DD-PBE0 run on interstitial H in amorphous In-Ga-Zn oxide (In:Ga:Zn = 4:1:1) (remark: a learned potential made the glass; the activation energy is too high, to judge by measurements) finished: spread (σ) between samples of the long-range migration energy barrier from the most stable site, charge +1 = 0.27 eV
HSE06 (relaxed in HSE06) run on H interstitial in low-density amorphous InGaZnO₄ (5.53 g/cm³) (remark: a learned potential made the glass; the activation energy is too high, to judge by measurements) finished: spread (σ) between samples of the long-range migration energy barrier from the most stable site, charge +1 = 0.09 eV
hybrid DFT (HSE06) run on interstitial H in non-crystalline Ga-Zn oxide of metal ratio Ga:Zn = 1:1 (remark: a learned potential made the glass; the activation energy is too high, to judge by measurements) finished: spread (σ) between samples of the long-range migration energy barrier from the most stable site, charge +1 = 0.12 eV